YGe3 in I4/mmm, no. 139
functional: MACE-MPA-0 (machine-learned potential)
remark: without LO-TO splitting
highest Γ-point phonon frequency: 170 cm^-1

Ag3CuRu2 in Amm2
functional: AM05
total magnetic moment per atom: 0.12 μB per atom

YNiLi in Pmma, no. 51
functional: TM
N(E) within ~0.2 eV of E_F: 0.757 states/eV per atom

HfVSe3Te in Pm, no. 6, in the HfTaSe3Te lattice
functional: PBEsol+DMFT
maximum PM-phase persistent d-shell moment: 1.437 Bohr magnetons
largest equal-time local magnetic moment of any d shell: 2.182 Bohr magnetons
quasiparticle mass enhancement: 2.392

Ba2TlNbO6 in C2/m, no. 12
functional: r2SCAN meta-GGA
relative energy E_rel (reference: I4/m structure): 0.080 meV atom⁻¹

Ca2NbO4 in I4/mmm, no. 139
functional: HSE06 hybrid DFT
min. optical phonon freq. at Γ (imag. as negative): -46.87 cm^-1

CsCrS2 in Immm, no. 71, spin-polarized, FM
functional: GGA-PBEsol
formation energy from the elements: -0.95 eV atom⁻¹

C10H8N2O2 in P21/c
functional: r2SCAN+D3(BJ)
computed band gap E_g: 3.26 eV

RbNaPb2Bi2 in P3m1
functional: sX-LDA
computed band gap E_g: 0.00 eV

MgZnSe2 in P-6m2, no. 187, uniaxially strained by +3% along [0001]
functional: PET-MAD-S 1.6+D3(BJ) (machine-learned potential)
atomic volume: 23.4 Å^3/atom

GeSi5 in P-3m1, no. 164, uniaxially strained by +2% along [0001]
functional: Tersoff (force field)
min. optical phonon freq. at Γ (imag. as negative): 65.31 cm^-1

K4NiO4 in C2/m, no. 12
functional: HSE06 hybrid DFT
total magnetic moment per atom: 0.22 μB per atom